Computed values

When Se substituting for P (next to 1 Al and 3 Ga) in Ga2AlBP4 [P3m1] (1 in 16) is calculated with DFT (LDA) (remark: doubtful: it includes the strain energy of another functional's geometry), the substitution energy is 0.52 eV.
When a Li-for-Pd substitution in InPd2RhSc4 [R-3m] (1/8 substitution) is calculated with MACE-MPA-0 (machine-learned potential), the substitution energy is 1.57 eV.
We ran DFT-HSE06 on a Bi-for-Te substitution in AgAlCd2Te4 [I-42m] (1/16 substitution) (remark: doubtful: it includes the strain energy of another functional's geometry) and found that its substitution energy is 2.06 eV.
We ran DFT-r2SCAN on a Hg-for-Cd substitution (site 2 of 2) in ordered Cd0.75Zn0.25S [P-4m2] (1/12 substitution) and found that its substitution energy is 1.22 eV.
When a Si-for-Bi substitution in Ba2Bi2In2P [C2/m] (1/8 substitution) is calculated with DFT-PBEsol (remark: doubtful), the substitution energy is 1.02 eV.
We ran DFT-r2SCAN on an As-for-Fe substitution in Fe2MnSi [Fm-3m] (1/16 substitution) (remark: doubtful: the cells may be in different spin or electronic states, so their differences needn't come from the stated change) and found that its substitution energy is 1.77 eV.
When a Ge-for-Co substitution in L21 Co2MnSi (1/16 substitution) is calculated with DFT-HSE06 (remark: doubtful: it includes the strain energy of another functional's geometry), the substitution energy is 0.78 eV.
When a Bi-for-Si substitution in wadsleyite (Mg2O4Si) (1/4 substitution) is calculated with AM05 (remark: doubtful: it includes the strain energy of another functional's geometry), the substitution energy is 7.06 eV.
When an O-for-N substitution (site 3 of 3) in ordered W0.2Mo0.8N [P-6m2] (1/20 substitution) is calculated with DFT (LDA) (remark: doubtful: it includes the strain energy of another functional's geometry), the substitution energy is 0.18 eV.
When a Cl-for-O substitution (site 1 of 6) in 9M-BaIrO3 (1/18 substitution) is calculated with SevenNet-l3i5 (machine-learned potential), the substitution energy is 1.78 eV.
When Sr substituting for Ba in Ba2Mg6In [C2/m] (1 in 8) is calculated with rev-vdW-DF2 (remark: doubtful: it includes the strain energy of another functional's geometry), the substitution energy is 0.04 eV.
When Ti substituting for Y in YScPt [P31m] (1 in 9) is calculated with PET-OMAD-S (machine-learned potential), the substitution energy is 1.20 eV.